Simulation summary

tetragonal GaN in P42/mnm, tetragonal
functional: HISS
calculated HISS band gap: 4.00 eV
offset of the lowest direct gap above the band gap calculated with HISS: 0.00 eV
experiment: GaN (hexagonal, P63mc): band gap = 3.4 eV